Within DFT (r2SCAN), InSn2 (space group I4/mmm) is found to have an avg. Bader vol. (In) of 25.7 Å³ and an avg. Bader vol. (Sn) of 27.7 Å³.
Within DFT (r2SCAN), ZrAs2O7 (space group C2/c) is found to have an avg. Bader vol. (Zr) of 10.1 Å³, an avg. Bader vol. (As) of 7.6 Å³ and an avg. Bader vol. (O) of 16.7 Å³.
Within DFT (r2SCAN), Sc1 Zn1 Zr4 (space group C2/c) is found to have an avg. Bader vol. (Sc) of 13.2 Å³, an avg. Bader vol. (Zr) of 23.4 Å³ and an avg. Bader vol. (Zn) of 23.6 Å³.
Within r2SCAN+rVV10, As2 Ba3 Bi2 Pd4 (space group P-3m1) is found to have an avg. Bader vol. (Ba) of 27.5 Å³, an avg. Bader vol. (Pd) of 24.2 Å³, an avg. Bader vol. (Bi) of 32.2 Å³ and an avg. Bader vol. (As) of 27.7 Å³.
Within DFT (r2SCAN), Co1 La1 Ni1 Si2 (space group I-4m2) is found to have an avg. Bader vol. (La) of 19.9 Å³, an avg. Bader vol. (Co) of 14.0 Å³, an avg. Bader vol. (Ni) of 14.2 Å³ and an avg. Bader vol. (Si) of 16.7 Å³.
Within r2SCAN+rVV10, Cd2 Cl3 F1 (space group C2/m) is found to have an avg. Bader vol. (Cd) of 15.6 Å³, an avg. Bader vol. (Cl) of 29.2 Å³ and an avg. Bader vol. (F) of 15.6 Å³.
Within DFT (r2SCAN), Co10SnB3 (space group Fm-3m) is found to have an avg. Bader vol. (Co) of 10.6 Å³, an avg. Bader vol. (Sn) of 14.8 Å³ and an avg. Bader vol. (B) of 7.5 Å³.
Within DFT (r2SCAN), Co3NiAlGe3 (space group R3) is found to have an avg. Bader vol. (Co) of 12.8 Å³, an avg. Bader vol. (Ni) of 11.6 Å³, an avg. Bader vol. (Al) of 5.4 Å³ and an avg. Bader vol. (Ge) of 13.5 Å³.
Within DFT (r2SCAN), Al1 Pd4 Sr4 (space group P4<sub>2</sub>/n) is found to have an avg. Bader vol. (Sr) of 21.9 Å³, an avg. Bader vol. (Pd) of 36.3 Å³ and an avg. Bader vol. (Al) of 11.1 Å³.
Within r2SCAN+rVV10, CsGe2SbCl8 (space group P-1) is found to have an avg. Bader vol. (Cs) of 37.5 Å³, an avg. Bader vol. (Ge) of 20.8 Å³, an avg. Bader vol. (Sb) of 18.6 Å³ and an avg. Bader vol. (Cl) of 31.6 Å³.
C<sub>16</sub>H<sub>14</sub>N<sub>2</sub>O<sub>3</sub> (space group P-1) was studied in r2SCAN+rVV10, where its avg. Bader vol. (C) equals 10.1 Å³, its avg. Bader vol. (H) equals 6.2 Å³, its avg. Bader vol. (O) equals 16.6 Å³ and its avg. Bader vol. (N) equals 12.1 Å³.
Within DFT (r2SCAN), RhIn3 (space group Cmcm) is found to have an avg. Bader vol. (Rh) of 20.6 Å³ and an avg. Bader vol. (In) of 20.7 Å³.
Within r2SCAN+rVV10, C<sub>12</sub>H<sub>26</sub>N<sub>6</sub>O<sub>8</sub> (space group P-1) is found to have an avg. Bader vol. (C) of 6.2 Å³, an avg. Bader vol. (H) of 4.0 Å³, an avg. Bader vol. (O) of 16.1 Å³ and an avg. Bader vol. (N) of 16.5 Å³.
Sc2Ni5As3 (space group Cmc21) was studied in DFT (r2SCAN), where its avg. Bader vol. (Sc) equals 10.3 Å³, its avg. Bader vol. (Ni) equals 12.9 Å³ and its avg. Bader vol. (As) equals 17.7 Å³.
Within r2SCAN+rVV10, C<sub>25</sub>H<sub>30</sub>Ag<sub>2</sub>B<sub>2</sub>F<sub>8</sub>N<sub>10</sub>O<sub>2</sub> (space group P1) is found to have an avg. Bader vol. (Ag) of 20.3 Å³, an avg. Bader vol. (B) of 1.0 Å³, an avg. Bader vol. (C) of 9.0 Å³, an avg. Bader vol. (O) of 16.0 Å³, an avg. Bader vol. (N) of 13.2 Å³ and an avg. Bader vol. (H) of 5.5 Å³.
Ge2 Pt1 (space group P-1) was studied in DFT (r2SCAN), where its avg. Bader vol. (Pt) equals 21.2 Å³ and its avg. Bader vol. (Ge) equals 16.3 Å³.
Within DFT (r2SCAN), Cu3 Ge2 Sr1 (space group C2/m) is found to have an avg. Bader vol. (Sr) of 19.1 Å³, an avg. Bader vol. (Cu) of 14.3 Å³ and an avg. Bader vol. (Ge) of 22.0 Å³.
Within DFT (r2SCAN), Cr1 Cu3 S4 (space group I-42m) is found to have an avg. Bader vol. (Cu) of 13.0 Å³, an avg. Bader vol. (Cr) of 10.8 Å³ and an avg. Bader vol. (S) of 22.8 Å³.
TiNiIrGa (space group I-4m2) was studied in DFT (r2SCAN), where its avg. Bader vol. (Ti) equals 9.0 Å³, its avg. Bader vol. (Ni) equals 12.4 Å³, its avg. Bader vol. (Ir) equals 20.3 Å³ and its avg. Bader vol. (Ga) equals 12.1 Å³.
Within DFT (r2SCAN), C1 Ga1 Mn1 Ta1 (space group P6<sub>3</sub>mc) is found to have an avg. Bader vol. (Ta) of 13.4 Å³, an avg. Bader vol. (Mn) of 10.5 Å³, an avg. Bader vol. (Ga) of 18.1 Å³ and an avg. Bader vol. (C) of 10.9 Å³.
Al1 Cu2 La1 (space group R-3m) was studied in DFT (r2SCAN), where its avg. Bader vol. (La) equals 24.5 Å³, its avg. Bader vol. (Cu) equals 20.5 Å³ and its avg. Bader vol. (Al) equals 13.8 Å³.
Within DFT (r2SCAN), F1 Mo1 O4 Tm1 (space group P2<sub>1</sub>/c) is found to have an avg. Bader vol. (Tm) of 11.7 Å³, an avg. Bader vol. (Mo) of 10.2 Å³, an avg. Bader vol. (O) of 14.6 Å³ and an avg. Bader vol. (F) of 13.5 Å³.
As1 F1 O4 Th1 (space group C2/m) was studied in DFT (r2SCAN), where its avg. Bader vol. (Th) equals 17.1 Å³, its avg. Bader vol. (As) equals 7.9 Å³, its avg. Bader vol. (O) equals 16.6 Å³ and its avg. Bader vol. (F) equals 15.8 Å³.
Within r2SCAN+rVV10, Fr2LiAlAs2 (space group Ibam) is found to have an avg. Bader vol. (Fr) of 41.5 Å³, an avg. Bader vol. (Li) of 4.0 Å³, an avg. Bader vol. (Al) of 7.8 Å³ and an avg. Bader vol. (As) of 42.2 Å³.